Computed values

## SrMnN<sub>2</sub> (No. 14), neutral N vacancy defect (Vac<sub>N</sub>), N-rich regime
r2SCAN results
defect formation enthalpy ΔH<sub>f</sub>: 1.33 eV

## CaY<sub>3</sub>Ag<sub>4</sub> (No. 123), neutral Ca vacancy defect (Vac<sub>Ca</sub>), Ca-rich regime
r2SCAN results
defect formation enthalpy ΔH<sub>f</sub>: 2.13 eV

## ordered CuGaTe<sub>1.5</sub>S<sub>0.5</sub> (No. 5), neutral Cu vacancy defect (Vac<sub>Cu</sub>), Cu-rich regime
r2SCAN+rVV10 results
defect formation enthalpy ΔH<sub>f</sub>: 0.17 eV

## chalcopyrite BeSnP<sub>2</sub>, neutral Be vacancy defect (Vac<sub>Be</sub>), Be-rich regime
r2SCAN results
defect formation enthalpy ΔH<sub>f</sub>: 3.61 eV

## YScSe2 (R-3m), neutral Sc vacancy, Sc-rich
r2SCAN+rVV10 results
defect formation enthalpy ΔH<sub>f</sub>: 0.32 eV

## MnPd<sub>2</sub>Cd (No. 139), neutral Mn vacancy defect (Vac<sub>Mn</sub>), Mn-rich regime
r2SCAN results
defect formation enthalpy ΔH<sub>f</sub>: 1.44 eV

## ordered PbZr<sub>0.5</sub>Ti<sub>0.5</sub>O<sub>3</sub> (No. 107), neutral Zr vacancy defect (Vac<sub>Zr</sub>), Zr-rich regime
r2SCAN results
defect formation enthalpy ΔH<sub>f</sub>: 12.54 eV

## Y<sub>2</sub>AgS (No. 63), neutral Ag vacancy defect (Vac<sub>Ag</sub>), Ag-rich regime
r2SCAN results
defect formation enthalpy ΔH<sub>f</sub>: 0.94 eV

## Cu<sub>2</sub>SnSe<sub>2</sub>S (No. 36), neutral Se vacancy defect (Vac<sub>Se</sub>), Se-rich regime
r2SCAN results
defect formation enthalpy ΔH<sub>f</sub>: 1.30 eV

## MgAuCd2 (I4/mmm), neutral Mg vacancy, Mg-rich
r2SCAN results
defect formation enthalpy ΔH<sub>f</sub>: 0.18 eV

## ordered AgGaTe<sub>0.5</sub>S<sub>1.5</sub> (No. 5), neutral Ag vacancy defect (Vac<sub>Ag</sub>), Ag-rich regime
r2SCAN+rVV10 results
defect formation enthalpy ΔH<sub>f</sub>: 0.76 eV

## Mg2GeSe4 (I-42m), neutral Se vacancy, Se-rich
r2SCAN+rVV10 results
defect formation enthalpy ΔH<sub>f</sub>: 2.32 eV

## Cu2CdSiTeS3 (Cm), neutral Te vacancy, Te-rich
r2SCAN results
defect formation enthalpy ΔH<sub>f</sub>: 1.94 eV

## Ti<sub>2</sub>Si<sub>2</sub>O<sub>7</sub> (No. 12), neutral O vacancy defect (Vac<sub>O</sub>), O-rich regime
r2SCAN+U results
defect formation enthalpy ΔH<sub>f</sub>: 5.55 eV

## GaSiO<sub>3</sub> (No. 88), neutral O vacancy defect (Vac<sub>O</sub>), O-rich regime
r2SCAN results
defect formation enthalpy ΔH<sub>f</sub>: 4.36 eV

## CuPt2S4 (P2/m), neutral Cu vacancy, Cu-rich
r2SCAN results
defect formation enthalpy ΔH<sub>f</sub>: 1.01 eV

## brannerite CeTi<sub>2</sub>O<sub>6</sub>, neutral Ti vacancy defect (Vac<sub>Ti</sub>), Ti-rich regime
r2SCAN results
defect formation enthalpy ΔH<sub>f</sub>: 13.66 eV

## Zr<sub>2</sub>AlC MAX phase (No. 194), neutral Al vacancy defect (Vac<sub>Al</sub>), Al-rich regime
r2SCAN results
defect formation enthalpy ΔH<sub>f</sub>: 2.41 eV

## Tl<sub>4</sub>PbTe<sub>3</sub> (No. 140), neutral Te vacancy defect (Vac<sub>Te</sub>), Te-rich regime
r2SCAN+rVV10 results
defect formation enthalpy ΔH<sub>f</sub>: 2.20 eV

## Al<sub>2</sub>Ge<sub>2</sub>O<sub>7</sub> (No. 15), neutral Al vacancy defect (Vac<sub>Al</sub>), Al-rich regime
r2SCAN+rVV10 results
defect formation enthalpy ΔH<sub>f</sub>: 13.77 eV

## Ba<sub>4</sub>Ru<sub>6</sub>O<sub>19</sub> (No. 197), neutral O vacancy defect (Vac<sub>O</sub>), O-rich regime
r2SCAN results
defect formation enthalpy ΔH<sub>f</sub>: 0.70 eV

## BaCaSn (Pnma), neutral Ba vacancy, Ba-rich
r2SCAN+rVV10 results
defect formation enthalpy ΔH<sub>f</sub>: 3.11 eV

## HfZr<sub>2</sub>N<sub>4</sub> (No. 122), neutral N vacancy defect (Vac<sub>N</sub>), N-rich regime
r2SCAN results
defect formation enthalpy ΔH<sub>f</sub>: 2.79 eV

## Bi<sub>10</sub>Mo<sub>3</sub>O<sub>24</sub> (No. 5), neutral O vacancy defect (Vac<sub>O</sub>), O-rich regime
r2SCAN results
defect formation enthalpy ΔH<sub>f</sub>: 3.37 eV